Simulation summary

Crystal & System & Method & Closest O-Ru approach [Å] & q$_{Bader}$(O solute) [e] & Volume of the Voronoi polyhedron around the O solute [Å³] \\
\hline
O guest atom in an interstitial hole of the asymmetric 64° (8 $\bar{9}$ 1 12)/(3 2 $\bar{5}$ $\bar{1}$8) grain boundary of A3 (hcp) Ru & site no. 47 of 159 in order of increasing energy from a machine-learning potential, 0.8 solutes per nm² & DFT (r2SCAN) & 1.97 & -0.99 & 10.2 \\